{"compound": "LiVO₃", "space_group": "C2/c, no. 15", "system": "neutral vacant O site, O-rich chemical potentials", "method": "r2SCAN+U", "formation enthalpy [eV]": 3.8}